Calculated properties

crystal, symmetry, case, functional, remark, result
InP, F-43m, "in shear on (110) along [001], other stresses relaxed", HSE06 on r²SCAN geometries, the same calculation in r2SCAN missed its lab check, ideal shear strength τ_max (estimated at the strain where the r2SCAN stress peaks) 12.3 GPa
cubic GaAs, F4̄3m, "sheared along [112̄] on the (111) plane with hydrostatic pressure held at 8 GPa, remaining stresses relaxed, stress and strain referenced to the hydrostatically compressed crystal", r2SCAN, not checked against measurements, ideal shear strength (first maximum of the true stress) 5.42 GPa; shear strain (engineering) at peak stress 28 %
cubic W, Im3̄m, "sheared along [1̄1̄1] on the (112) plane with hydrostatic pressure held at 8 GPa, remaining stresses relaxed, stress and strain referenced to the hydrostatically compressed crystal", PBEsol, not checked against measurements, ideal shear strength (first maximum of the true stress) 19.5 GPa; shear strain (engineering) at peak stress 17.5 %
cubic Au, Fm3̄m, "under (111)[1̄1̄2] shear, all other stress components relaxed", PBEsol, the same calculation in r2SCAN missed its lab check; in r2SCAN an instability sets in before the peak, ideal shear strength (first maximum of the true stress) 2.72 GPa
AlN, P63mc, "wurtzite structure, in shear on (11-22) along [-1-123], other stresses relaxed", r2SCAN, this method missed its lab check, ideal shear strength (first maximum of the true stress) 22.2 GPa; theoretical strength as a fraction of the shear modulus (τth/μ) 0.157
C, P63/mmc, "graphitic structure, in shear on (0001) along [1-100], other stresses relaxed", optB88-vdW, "the same calculation in r2SCAN+rVV10 missed its lab check; so low a stress is rough, and there may be a later peak", ideal shear strength (first maximum of the true stress) 0.18 GPa
GaN, P63mc, "ordered alloy with Al on 1 of 2 Ga sites, wurtzite structure, neutral GaAlN2 cell of symmetry P3m1, Al fills whole (0001) planes, in shear on (10-10) along [-12-10], other stresses relaxed", r2SCAN, not checked against measurements; earlier instabilities weren't tested, ideal shear strength (first maximum of the true stress) 20.6 GPa; shear strain (engineering) at peak stress 24.5 %; relative change in theoretical shear strength compared with the undoped material -0.4 %
TiN, Fm-3m, "in shear on (001) along [110], other stresses relaxed", RPBE, the same calculation in r2SCAN missed its lab check, ideal shear strength (first maximum of the true stress) 31.9 GPa
Al, Fm-3m, "in shear on (110) along [001], other stresses relaxed", PBEsol, the same calculation in r2SCAN missed its lab check; in r2SCAN an instability sets in before the peak, ideal shear strength (first maximum of the true stress) 8.57 GPa
Cu, Fm-3m, "in shear on (110) along [1-10], other stresses relaxed", RPBE, the same calculation in r2SCAN missed its lab check, ideal shear strength (first maximum of the true stress) 2.10 GPa
cubic NiAl, Pm3̄m, "under (110)[11̄1] shear, all other stress components relaxed", RPBE, the same calculation in r2SCAN missed its lab check, ideal shear strength (first maximum of the true stress) 8.10 GPa
cubic Nb, Im3̄m, "under (112)[1̄1̄1] shear, all other stress components relaxed", r2SCAN, this method missed its lab check; the structure may change to another form before the highest stress, ideal shear strength (first maximum of the true stress) 6.12 GPa; theoretical strength as a fraction of the shear modulus (τth/μ) 0.253
Pt, Fm-3m, "in shear on (001) along [100], other stresses relaxed", PBEsol, the same calculation in r2SCAN missed its lab check; sensitive to the electronic smearing, ideal shear strength (first maximum of the true stress) 2.50 GPa
cubic CaF₂, Fm3̄m, "CaF2-type, under pure shear stress on (001) along [100]", HSE06 on r²SCAN geometries, the same calculation in r2SCAN missed its lab check; in r2SCAN an instability sets in before the peak, ideal shear strength τ_max (estimated at the strain where the r2SCAN stress peaks) 10.3 GPa
SrTiO3, Pm-3m, "cubic perovskite structure, in shear on (110) along [001], other stresses relaxed", r2SCAN, "this method missed its lab check; in r2SCAN the structure is unstable, or nearly so, even before it's strained; another distortion may set in much earlier; earlier instabilities weren't tested", ideal shear strength (first maximum of the true stress) 40.2 GPa
cubic Ni, Fm3̄m, "under (001)[100] shear, all other stress components relaxed", r2SCAN, the same calculation in PBEsol missed its lab check, ideal shear strength (first maximum of the true stress) 11.9 GPa
Si, Fd3̄m, "ordered alloy with beryllium at a site fraction x = 1/16 on the silicon sublattice, cell formula Si₁₅Be, SG F4̄3m, charge 0, shear plane (111), shear direction [112̄], other σij = 0", r2SCAN, not checked against measurements; earlier instabilities weren't tested, ideal shear strength (first maximum of the true stress) 8.65 GPa; shear strain (engineering) at peak stress 35 %; relative change in theoretical shear strength compared with the undoped material -8.6 %
hexagonal Ru, P6₃/mmc, "under (112̄2)[112̄3̄] shear, all other stress components relaxed", RPBE, the same calculation in r2SCAN missed its lab check, ideal shear strength (first maximum of the true stress) 21.3 GPa
trigonal La₂O₃, P3̄m1, "A-type structure, in shear on (11-20) along [0001], other stresses relaxed", RPBE, "the same calculation in r2SCAN missed its lab check; the indices depend on the axes' setting, which may be turned 180° about c from the usual one", ideal shear strength (first maximum of the true stress) 5.91 GPa
MgO, Fm-3m, "in shear on (111) along [11-2], other stresses relaxed", r2SCAN, this method missed its lab check; in r2SCAN an instability sets in before the peak, ideal shear strength (first maximum of the true stress) 30.1 GPa; theoretical strength as a fraction of the shear modulus (τth/μ) 0.243
cubic Fe, Im3̄m, "under (001)[100] shear, all other stress components relaxed", PBEsol, this method missed its lab check; functionals differ widely for this metal, ideal shear strength (first maximum of the true stress) 18.9 GPa; theoretical strength as a fraction of the shear modulus (τth/μ) 0.142
Rh, Fm-3m, "in shear on (001) along [100], other stresses relaxed", PBEsol, the same calculation in r2SCAN missed its lab check, ideal shear strength (first maximum of the true stress) 20.8 GPa
cubic RuAl, Pm3̄m, "sheared along [001] on (110) with all other stress components relaxed to a constant 2 GPa hydrostatic tension, stress and strain in excess of their hydrostatic values", RPBE, not checked against measurements; in r2SCAN an instability sets in before the peak, ideal shear strength (first maximum of the true stress) 15.5 GPa; shear strain (engineering) at peak stress 21 %
tetragonal MoSi₂, I4/mmm, "C11b structure, (001)[100] shear, all other stress components relaxed", r2SCAN, this method missed its lab check, ideal shear strength (first maximum of the true stress) 37.0 GPa; theoretical strength as a fraction of the shear modulus (τth/μ) 0.174
hexagonal TaN, P6̄m2, "WC prototype, fully relaxed shear in the (112̄2)[112̄3̄] slip system", r2SCAN, this method missed its lab check, ideal shear strength (first maximum of the true stress) 52.4 GPa; theoretical strength as a fraction of the shear modulus (τth/μ) 0.175
Al2O3, R-3c, "corundum-type structure, in shear on (11-20) along [1-100], other stresses relaxed", HSE06 on r²SCAN geometries, the same calculation in r2SCAN missed its lab check; in r2SCAN an instability sets in before the peak, ideal shear strength τ_max (estimated at the strain where the r2SCAN stress peaks) 19.9 GPa
hexagonal SiC, P6₃mc, "4H phase, sheared along [0001] on (101̄0), remaining stresses zero", r2SCAN, this method missed its lab check; the crystal gives way abruptly, ideal shear strength (first maximum of the true stress) 38.0 GPa
tetragonal BaTiO₃, P4mm, "tetragonal perovskite structure, in shear on (001) along [010], other stresses relaxed", PBEsol, "the same calculation in r2SCAN missed its lab check; in r2SCAN the structure is unstable, or nearly so, even before it's strained; earlier instabilities weren't tested", ideal shear strength (first maximum of the true stress) 10.4 GPa
Ti, P63/mmc, "in shear on (10-10) along [-12-10], other stresses relaxed", r2SCAN, "this method missed its lab check; in r2SCAN the structure is unstable, or nearly so, even before it's strained; sensitive to the electronic smearing; earlier instabilities weren't tested", ideal shear strength (first maximum of the true stress) 4.09 GPa; theoretical strength as a fraction of the shear modulus (τth/μ) 0.079
Ag, Fm-3m, "in shear on (111) along [11-2], other stresses relaxed", PBEsol, the same calculation in r2SCAN missed its lab check, ideal shear strength (first maximum of the true stress) 1.51 GPa
HfO2, P21/c, "baddeleyite structure, axes a < b < c, β = 100°, in shear on (011) along [-100], other stresses relaxed", RPBE, the same calculation in r2SCAN missed its lab check; the functionals may not fail in the same way; the crystal gives way abruptly, ideal shear strength (first maximum of the true stress) 8.35 GPa
cubic Ge, Fd3̄m, "under (001)[100] shear, all other stress components relaxed", PBEsol, the same calculation in r2SCAN missed its lab check, ideal shear strength (first maximum of the true stress) 8.45 GPa